Computed values

BaVO3 (C222_1) by r2SCAN+U -> average volume per atom 13.2 Å³ per atom
Li5Al3B2Te10 (I-4) by B3LYP -> magnetization M 0.00 μB per atom
SrSc2S4 (Pnma) by r2SCAN+rVV10 with independent particles and HSE06's gap, where absorption reaches 1 per μm (remark: 0.61 eV above the gap) -> photon energy at which the absorption coefficient reaches 1 μm⁻¹ 2.90 eV
V2CrMnSi (P2_12_12_1) by r2SCAN -> average volume per atom 13.2 Å³ per atom
Nb3W (Pmma) by r2SCAN -> mass per unit volume 11.07 g/cc, decomposition energy (negative if stable) 11 meV/atom, energy of cohesion 6.83 eV per atom, N(EF) 1.09 per eV per atom
CsZn2Bi2 (I4/mmm) by r2SCAN -> mass per unit volume 6.99 g/cc, decomposition energy (negative if stable) -11 meV/atom, energy of cohesion 1.88 eV per atom, N(EF) 0.22 per eV per atom
Li3MgHf8Zr4N16 (C2/m) by r2SCAN -> computed band gap Eg 0.00 eV
TiO2-B by HSE06 -> computed band gap Eg 4.38 eV [measured: band gap 3.0 eV (TiO2 (B), n-type)]
Ga4Hf5O16 (C2/m) by r2SCAN -> formation enthalpy -3.06 eV per atom
BeZnP4 (P4_1) by r2SCANh -> computed smallest direct band-gap energy Eg,dir 2.14 eV, mass per unit volume 3.05 g/cc, decomposition energy (negative if stable) 30 meV/atom
HgGa2Si2Se2 (R-3m) by r2SCAN+rVV10 -> average volume per atom 24.7 Å³ per atom
CaSb2Te4 (R-3m) by phonons at Γ and the response to a field (r2SCAN+rVV10) -> static relative permittivity supplied to AMSET 52.3, polar phonon effective energy ħω_eff 18 meV